First-principles data

DFT (r2SCAN) run on CoAs2O6 [P-31m], (11-20) surface, 4.8 Å film (remark: not the ground state) finished: largest spin moment on one atom = 2.583 μB